Mn3Rh2Se8 (C2/m) was studied in DFT (r2SCAN), where its 44 component of the elastic stiffness tensor in Voigt notation equals 14.9 GPa, its 55 component of the elastic stiffness tensor in Voigt notation equals 14.9 GPa, its 66 component of the elastic stiffness tensor in Voigt notation equals 41.1 GPa, its 15 component of the elastic stiffness tensor in Voigt notation equals 0.3 GPa, its 25 component of the elastic stiffness tensor in Voigt notation equals 5.2 GPa and its 35 component of the elastic stiffness tensor in Voigt notation equals 1.7 GPa.

BaRh12Si6 (R-3m) was studied in DFT (r2SCAN), where its 11 component of the elastic stiffness tensor in Voigt notation equals 272 GPa, its 12 component of the elastic stiffness tensor in Voigt notation equals 125 GPa, its 13 component of the elastic stiffness tensor in Voigt notation equals 100 GPa, its 33 component of the elastic stiffness tensor in Voigt notation equals 281 GPa, its 44 component of the elastic stiffness tensor in Voigt notation equals 56.1 GPa and its 14 component of the elastic stiffness tensor in Voigt notation equals -22.6 GPa.

Rb2NaNbS4 (P-1) was studied in r²SCAN+rVV10, where its 24 component of the elastic stiffness tensor in Voigt notation equals -2.4 GPa, its 25 component of the elastic stiffness tensor in Voigt notation equals -0.1 GPa, its 26 component of the elastic stiffness tensor in Voigt notation equals 3.1 GPa, its 34 component of the elastic stiffness tensor in Voigt notation equals 2.9 GPa, its 35 component of the elastic stiffness tensor in Voigt notation equals -4.3 GPa and its 36 component of the elastic stiffness tensor in Voigt notation equals -2.1 GPa.

Within DFT (r2SCAN), Y2InGe2 (P4/mbm) is found to have a 11 component of the elastic stiffness tensor in Voigt notation of 105 GPa, a 12 component of the elastic stiffness tensor in Voigt notation of 55.3 GPa, a 13 component of the elastic stiffness tensor in Voigt notation of 53.4 GPa, a 33 component of the elastic stiffness tensor in Voigt notation of 140 GPa, a 44 component of the elastic stiffness tensor in Voigt notation of 51.5 GPa and a 66 component of the elastic stiffness tensor in Voigt notation of 23.3 GPa.

MoNiP (P-62m) was studied in DFT (r2SCAN), where its 11 component of the elastic stiffness tensor in Voigt notation equals 395 GPa, its 12 component of the elastic stiffness tensor in Voigt notation equals 205 GPa, its 13 component of the elastic stiffness tensor in Voigt notation equals 194 GPa, its 33 component of the elastic stiffness tensor in Voigt notation equals 342 GPa and its 44 component of the elastic stiffness tensor in Voigt notation equals 117 GPa.

Within r²SCAN+U, Ca2GaMoO6 (P2_1/c) is found to have a 46 component of the elastic stiffness tensor in Voigt notation of -8.5 GPa.

Ho2Si2O7 (P-1) was studied in DFT (r2SCAN), where its 11 component of the elastic stiffness tensor in Voigt notation equals 260 GPa, its 12 component of the elastic stiffness tensor in Voigt notation equals 85.0 GPa, its 13 component of the elastic stiffness tensor in Voigt notation equals 115 GPa, its 22 component of the elastic stiffness tensor in Voigt notation equals 282 GPa, its 23 component of the elastic stiffness tensor in Voigt notation equals 68.3 GPa and its 33 component of the elastic stiffness tensor in Voigt notation equals 221 GPa.

GdRh2Si2 (I4/mmm) was studied in DFT (r2SCAN), where its 11 component of the elastic stiffness tensor in Voigt notation equals 280 GPa, its 12 component of the elastic stiffness tensor in Voigt notation equals 123 GPa, its 13 component of the elastic stiffness tensor in Voigt notation equals 98.6 GPa, its 33 component of the elastic stiffness tensor in Voigt notation equals 263 GPa, its 44 component of the elastic stiffness tensor in Voigt notation equals 102 GPa and its 66 component of the elastic stiffness tensor in Voigt notation equals 135 GPa.

Within r²SCAN+rVV10, C18H10Cl8CuF4N2S2 (P-1) is found to have a 44 component of the elastic stiffness tensor in Voigt notation of 7.0 GPa, a 55 component of the elastic stiffness tensor in Voigt notation of 6.2 GPa, a 66 component of the elastic stiffness tensor in Voigt notation of 6.5 GPa, a 14 component of the elastic stiffness tensor in Voigt notation of 1.2 GPa, a 15 component of the elastic stiffness tensor in Voigt notation of 1.4 GPa and a 16 component of the elastic stiffness tensor in Voigt notation of 0.2 GPa.

K6Si2O7 (P2_1/c) was studied in DFT (r2SCAN), where its 11 component of the elastic stiffness tensor in Voigt notation equals 72.3 GPa, its 12 component of the elastic stiffness tensor in Voigt notation equals 32.4 GPa, its 13 component of the elastic stiffness tensor in Voigt notation equals 29.9 GPa, its 22 component of the elastic stiffness tensor in Voigt notation equals 86.7 GPa, its 23 component of the elastic stiffness tensor in Voigt notation equals 34.5 GPa and its 33 component of the elastic stiffness tensor in Voigt notation equals 64.7 GPa.

Within r²SCAN+U+rVV10, Mn(H2PO4)2·4H2O (P-1) is found to have a 44 component of the elastic stiffness tensor in Voigt notation of 12.7 GPa, a 55 component of the elastic stiffness tensor in Voigt notation of 12.1 GPa, a 66 component of the elastic stiffness tensor in Voigt notation of 15.8 GPa, a 14 component of the elastic stiffness tensor in Voigt notation of 0.8 GPa, a 15 component of the elastic stiffness tensor in Voigt notation of -1.8 GPa and a 16 component of the elastic stiffness tensor in Voigt notation of -4.5 GPa.

Within r²SCAN+U, TiTaV2O6 (P1) is found to have a 45 component of the elastic stiffness tensor in Voigt notation of -0.9 GPa, a 46 component of the elastic stiffness tensor in Voigt notation of 6.2 GPa and a 56 component of the elastic stiffness tensor in Voigt notation of 22.4 GPa.

Within DFT (r2SCAN), ordered Hf0.5Ti0.5Zn (P4/mmm) is found to have a 11 component of the elastic stiffness tensor in Voigt notation of 158 GPa, a 12 component of the elastic stiffness tensor in Voigt notation of 109 GPa, a 13 component of the elastic stiffness tensor in Voigt notation of 106 GPa, a 33 component of the elastic stiffness tensor in Voigt notation of 166 GPa, a 44 component of the elastic stiffness tensor in Voigt notation of 97.0 GPa and a 66 component of the elastic stiffness tensor in Voigt notation of 97.3 GPa.

C10H11FINO2 (P-1) was studied in r²SCAN+rVV10, where its 44 component of the elastic stiffness tensor in Voigt notation equals 5.9 GPa, its 55 component of the elastic stiffness tensor in Voigt notation equals 7.6 GPa, its 66 component of the elastic stiffness tensor in Voigt notation equals 10.3 GPa, its 14 component of the elastic stiffness tensor in Voigt notation equals -0.6 GPa, its 15 component of the elastic stiffness tensor in Voigt notation equals 2.6 GPa and its 16 component of the elastic stiffness tensor in Voigt notation equals 7.8 GPa.

Within DFT (r2SCAN), Cu2HgSiSeS3 (Cm) is found to have a 44 component of the elastic stiffness tensor in Voigt notation of 38.2 GPa, a 55 component of the elastic stiffness tensor in Voigt notation of 37.4 GPa, a 66 component of the elastic stiffness tensor in Voigt notation of 18.6 GPa, a 15 component of the elastic stiffness tensor in Voigt notation of -1.3 GPa, a 25 component of the elastic stiffness tensor in Voigt notation of -0.1 GPa and a 35 component of the elastic stiffness tensor in Voigt notation of -0.8 GPa.

LaPt3As (P4/nmm) was studied in DFT (r2SCAN), where its 11 component of the elastic stiffness tensor in Voigt notation equals 223 GPa, its 12 component of the elastic stiffness tensor in Voigt notation equals 96.3 GPa, its 13 component of the elastic stiffness tensor in Voigt notation equals 121 GPa, its 33 component of the elastic stiffness tensor in Voigt notation equals 266 GPa, its 44 component of the elastic stiffness tensor in Voigt notation equals 61.4 GPa and its 66 component of the elastic stiffness tensor in Voigt notation equals 56.7 GPa.

mangangordonite (MnAl2(PO4)2(OH)2·8H2O) was studied in r²SCAN+U, where its 24 component of the elastic stiffness tensor in Voigt notation equals -7.8 GPa, its 25 component of the elastic stiffness tensor in Voigt notation equals -1.4 GPa, its 26 component of the elastic stiffness tensor in Voigt notation equals 1.5 GPa, its 34 component of the elastic stiffness tensor in Voigt notation equals -8.5 GPa, its 35 component of the elastic stiffness tensor in Voigt notation equals -3.4 GPa and its 36 component of the elastic stiffness tensor in Voigt notation equals 1.7 GPa.

Within DFT (r2SCAN), Sr2BiAlS5 (Cmc2_1) is found to have a 44 component of the elastic stiffness tensor in Voigt notation of 21.2 GPa, a 55 component of the elastic stiffness tensor in Voigt notation of 36.8 GPa and a 66 component of the elastic stiffness tensor in Voigt notation of 29.6 GPa.

Within r²SCAN+rVV10, NaMg2(SO3)2(OH)·H2O (P-1) is found to have a 24 component of the elastic stiffness tensor in Voigt notation of -8.8 GPa, a 25 component of the elastic stiffness tensor in Voigt notation of -2.3 GPa, a 26 component of the elastic stiffness tensor in Voigt notation of 0.5 GPa, a 34 component of the elastic stiffness tensor in Voigt notation of -17.7 GPa, a 35 component of the elastic stiffness tensor in Voigt notation of 1.7 GPa and a 36 component of the elastic stiffness tensor in Voigt notation of 3.9 GPa.

Ru5AlSi4 (P4/mmm) was studied in DFT (r2SCAN), where its 11 component of the elastic stiffness tensor in Voigt notation equals 524 GPa, its 12 component of the elastic stiffness tensor in Voigt notation equals 141 GPa, its 13 component of the elastic stiffness tensor in Voigt notation equals 140 GPa, its 33 component of the elastic stiffness tensor in Voigt notation equals 503 GPa, its 44 component of the elastic stiffness tensor in Voigt notation equals 64.4 GPa and its 66 component of the elastic stiffness tensor in Voigt notation equals 96.0 GPa.

Cs2MnS2 (Ibam) was studied in r²SCAN+rVV10, where its 44 component of the elastic stiffness tensor in Voigt notation equals 0.9 GPa, its 55 component of the elastic stiffness tensor in Voigt notation equals 16.4 GPa and its 66 component of the elastic stiffness tensor in Voigt notation equals 2.3 GPa.

Within DFT (r2SCAN), Ca2FeN2 (C2/m) is found to have a 46 component of the elastic stiffness tensor in Voigt notation of -4.1 GPa.

Within DFT (r2SCAN), Ba2PtSn3 (Pmm2) is found to have a 44 component of the elastic stiffness tensor in Voigt notation of 18.2 GPa, a 55 component of the elastic stiffness tensor in Voigt notation of 20.6 GPa and a 66 component of the elastic stiffness tensor in Voigt notation of 22.2 GPa.

Ti2Ta4Al3C3 (C2/c) was studied in DFT (r2SCAN), where its 11 component of the elastic stiffness tensor in Voigt notation equals 365 GPa, its 12 component of the elastic stiffness tensor in Voigt notation equals 98.8 GPa, its 13 component of the elastic stiffness tensor in Voigt notation equals 106 GPa, its 22 component of the elastic stiffness tensor in Voigt notation equals 365 GPa, its 23 component of the elastic stiffness tensor in Voigt notation equals 107 GPa and its 33 component of the elastic stiffness tensor in Voigt notation equals 322 GPa.

WRh6Sn (P4/mmm) was studied in DFT (r2SCAN), where its 11 component of the elastic stiffness tensor in Voigt notation equals 403 GPa, its 12 component of the elastic stiffness tensor in Voigt notation equals 190 GPa, its 13 component of the elastic stiffness tensor in Voigt notation equals 185 GPa, its 33 component of the elastic stiffness tensor in Voigt notation equals 373 GPa, its 44 component of the elastic stiffness tensor in Voigt notation equals 144 GPa and its 66 component of the elastic stiffness tensor in Voigt notation equals 180 GPa.

BaNi2Si2 (Cmcm) was studied in DFT (r2SCAN), where its 11 component of the elastic stiffness tensor in Voigt notation equals 185 GPa, its 12 component of the elastic stiffness tensor in Voigt notation equals 60.1 GPa, its 13 component of the elastic stiffness tensor in Voigt notation equals 16.1 GPa, its 22 component of the elastic stiffness tensor in Voigt notation equals 135 GPa, its 23 component of the elastic stiffness tensor in Voigt notation equals 44.3 GPa and its 33 component of the elastic stiffness tensor in Voigt notation equals 95.0 GPa.

Within DFT (r2SCAN), Cu5Au6Ga (P2/m) is found to have a 44 component of the elastic stiffness tensor in Voigt notation of 47.6 GPa, a 55 component of the elastic stiffness tensor in Voigt notation of 6.9 GPa, a 66 component of the elastic stiffness tensor in Voigt notation of 51.1 GPa, a 15 component of the elastic stiffness tensor in Voigt notation of -5.8 GPa, a 25 component of the elastic stiffness tensor in Voigt notation of 1.1 GPa and a 35 component of the elastic stiffness tensor in Voigt notation of 4.9 GPa.

CsKMo3O10 (P-1) was studied in DFT (r2SCAN), where its 24 component of the elastic stiffness tensor in Voigt notation equals -1.3 GPa, its 25 component of the elastic stiffness tensor in Voigt notation equals 2.5 GPa, its 26 component of the elastic stiffness tensor in Voigt notation equals 2.2 GPa, its 34 component of the elastic stiffness tensor in Voigt notation equals -5.3 GPa, its 35 component of the elastic stiffness tensor in Voigt notation equals 3.4 GPa and its 36 component of the elastic stiffness tensor in Voigt notation equals -4.3 GPa.

tetragonal AgInS2 was studied in DFT (r2SCAN), where its 11 component of the elastic stiffness tensor in Voigt notation equals 70.8 GPa, its 12 component of the elastic stiffness tensor in Voigt notation equals 53.3 GPa, its 13 component of the elastic stiffness tensor in Voigt notation equals 53.2 GPa, its 33 component of the elastic stiffness tensor in Voigt notation equals 69.0 GPa, its 44 component of the elastic stiffness tensor in Voigt notation equals 21.1 GPa and its 66 component of the elastic stiffness tensor in Voigt notation equals 23.3 GPa.

Within DFT (r2SCAN), CoRh2Ir8 (C2/m) is found to have a 46 component of the elastic stiffness tensor in Voigt notation of 0.8 GPa.

Ca2Au5Zn5 (Pmmm) was studied in DFT (r2SCAN), where its 44 component of the elastic stiffness tensor in Voigt notation equals 31.4 GPa, its 55 component of the elastic stiffness tensor in Voigt notation equals 31.4 GPa and its 66 component of the elastic stiffness tensor in Voigt notation equals 29.6 GPa.

Ba2CuFe2F14 (C2/c) was studied in r²SCAN+U (remark: elastically unstable), where its 11 component of the elastic stiffness tensor in Voigt notation equals 82.3 GPa, its 12 component of the elastic stiffness tensor in Voigt notation equals 26.3 GPa, its 13 component of the elastic stiffness tensor in Voigt notation equals 16.3 GPa, its 22 component of the elastic stiffness tensor in Voigt notation equals 60.4 GPa, its 23 component of the elastic stiffness tensor in Voigt notation equals 25.6 GPa and its 33 component of the elastic stiffness tensor in Voigt notation equals 56.2 GPa.